* gaseous NiCl2(thf), name: dichloro(tetrahydrofuran)nickel: G0W0@ωB97X-D3(BJ)//ωB97X-D3(BJ) (remark: not checked against measurements) ionisation energy of occupied level 43, counted from the highest, degenerate levels grouped 33.2 eV